DFT results

HSE06 run on N on O's site in amorphous In-Ga-Zn oxide (In:Ga:Zn = 1:1:2) (remark: a learned potential made the glass; not checked against measurements, and a related check on crystals missed) finished: standard deviation across sites of the reaction energy ΔE for V_O (q = 0) + ½N2 → filled vacancy (q = -1) at E_F = E_CBM = 0.51 eV, standard deviation across sites of the reaction energy ΔE for V_O (q = +2) + ½N2 → filled vacancy (q = -1) at E_F = E_CBM = 0.58 eV
HSE06 run on chlorine-on-oxygen substitutional defect in amorphous indium-gallium-zinc oxide (In:Ga:Zn molar ratio of 2:3:1) (remark: a learned potential made the glass; not checked against measurements; the sites that gave a value needn't be typical) finished: standard deviation across sites of the reaction energy ΔE for V_O (q = 0) + ½Cl2 → filled vacancy (q = +1) at E_F = E_CBM = 0.63 eV, standard deviation across sites of the reaction energy ΔE for V_O (q = +2) + ½Cl2 → filled vacancy (q = +1) at E_F = E_CBM = 0.59 eV
DD-PBE0 run on Cl occupying the oxygen site in underdense a-InGaZnO4 (ρ = 5.24 g cm⁻³) (remark: a learned potential made the glass; not checked against measurements) finished: standard deviation across sites of the reaction energy ΔE for V_O (q = 0) + ½Cl2 → filled vacancy (q = +1) at E_F = E_CBM = 0.53 eV, standard deviation across sites of the reaction energy ΔE for V_O (q = +2) + ½Cl2 → filled vacancy (q = +1) at E_F = E_CBM = 0.52 eV
HSE06 run on one F atom replacing one O atom in amorphous In-Zn oxide (In:Zn atomic ratio 1:5) (remark: a learned potential made the glass; not checked against measurements; the sites that gave a value needn't be typical) finished: standard deviation across sites of the reaction energy ΔE for V_O (q = 0) + ½F2 → filled vacancy (q = +1) at E_F = E_CBM = 0.15 eV, standard deviation across sites of the reaction energy ΔE for V_O (q = +2) + ½F2 → filled vacancy (q = +1) at E_F = E_CBM = 0.39 eV
HSE06 (relaxed in HSE06) run on fluorine-on-oxygen substitutional defect in amorphous indium-gallium-zinc oxide (In:Ga:Zn molar ratio of 3:1:2) (remark: a learned potential made the glass; not checked against measurements; the sites that gave a value needn't be typical) finished: standard deviation across sites of the reaction energy ΔE for V_O (q = 0) + ½F2 → filled vacancy (q = +1) at E_F = E_CBM = 0.52 eV, standard deviation across sites of the reaction energy ΔE for V_O (q = +2) + ½F2 → filled vacancy (q = +1) at E_F = E_CBM = 0.50 eV
r2SCAN run on fluorine-on-oxygen substitutional defect in amorphous indium-gallium-zinc oxide (In:Ga:Zn molar ratio of 10:1:1) (remark: a learned potential made the glass; not checked against measurements; the sites that gave a value needn't be typical) finished: standard deviation across sites of the reaction energy ΔE for V_O (q = 0) + ½F2 → filled vacancy (q = +1) at E_F = E_CBM = 0.41 eV
HSE06 run on chlorine-on-oxygen substitutional defect in amorphous indium-gallium-zinc oxide (In:Ga:Zn molar ratio of 2:1:1) (remark: a learned potential made the glass; not checked against measurements) finished: standard deviation across sites of the reaction energy ΔE for V_O (q = 0) + ½Cl2 → filled vacancy (q = +1) at E_F = E_CBM = 0.53 eV, standard deviation across sites of the reaction energy ΔE for V_O (q = +2) + ½Cl2 → filled vacancy (q = +1) at E_F = E_CBM = 0.67 eV
DD-PBE0 run on Cl on O's site in amorphous Ga2O3 (remark: a learned potential made the glass; not checked against measurements) finished: standard deviation across sites of the reaction energy ΔE for V_O (q = 0) + ½Cl2 → filled vacancy (q = +1) at E_F = E_CBM = 0.53 eV, standard deviation across sites of the reaction energy ΔE for V_O (q = +2) + ½Cl2 → filled vacancy (q = +1) at E_F = E_CBM = 1.00 eV